With r2SCAN, we obtain for orthorhombic Cd2SnO4 in Pbca a net spin moment of 0.00 μB per atom.
Calculations on monoclinic GaTi4O3 in Cm with r2SCAN (remark: the magnetic order is undecided) yield a net spin moment of 0.13 μB per atom.
Calculations on trigonal In8Te in P-3m1 with r2SCAN+rVV10 yield a net spin moment of 0.00 μB per atom.
With r2SCAN+rVV10, we obtain for orthorhombic HgZn4BeTe6 in C222 a net spin moment of 0.00 μB per atom.
With r2SCAN, we obtain for orthorhombic NaSiNS in Pca2_1 a net spin moment of 0.00 μB per atom.
With r2SCAN+D4, we obtain for rhombohedral TaTe2 in R3m a net spin moment of 0.00 μB per atom.
Calculations on cubic Cr3Be3C in Fd-3m with r2SCAN yield a net spin moment of 0.00 μB per atom.
With r2SCAN, we obtain for rhombohedral Ac2Pd6Si in R-3m a net spin moment of 0.00 μB per atom.
With r2SCANh, we obtain for tetragonal Mg2Cr8Pd9Pt4Cu in P4/mmm a net spin moment of 0.00 μB per atom.
With r2SCAN+rVV10, we obtain for tetragonal ordered Cd0.25Zn0.75Se in I-42m a net spin moment of 0.00 μB per atom.
Calculations on CuBe3 in R3m with r2SCAN yield a net spin moment of 0.00 μB per atom.
Calculations on tetragonal Cs2GaReN4 in I-4 with r2SCAN+rVV10 yield a net spin moment of 0.00 μB per atom.